According to r2SCAN with half a core hole, an O atom (of a hydroxyl; neighbours Zn at 1.93 Å (which has 4 O), In at 2.13 Å (6 O), Zn at 2.17 Å (5 O); H at 0.979 Å; 0.98 Å from the defect) at interstitial H (charge +1; as a hydroxyl; nearest metals Zn at 2.2 Å, Zn at 2.4 Å, In at 2.5 Å, Ga at 2.7 Å and Ga at 2.8 Å) in InGaZnO4 (amorphous) (remark: such values missed their lab check; a learned potential made the glass) has a shift in the O K-edge absorption threshold with respect to the same atom without the defect of 1.55 eV and a centre-of-gravity shift of the O K-edge absorption spectrum with respect to the same atom in the defect-free cell of 1.27 eV.